DFT results

We ran PET-OMat-S (machine-learned potential) on AgGaTe2 (Ama2) and found that its E_f is -0.25 eV atom⁻¹. Measurements on AgGaTe2 (I-42d) find a formation enthalpy of -140.2 kJ/mol.